DFT results

| crystal | space group | system | functional | computed VBM–CBM gap [eV] |
|---|---|---|---|---|
| TaAs | I41md | (100) surface, 5.2 Å film | DFT-HSE06 | 0.0 |
| SnGaCa₂ | Amm2, no. 38 | (010) surface, d_slab = 4.5 Å | DFT-PBE | 0.0 |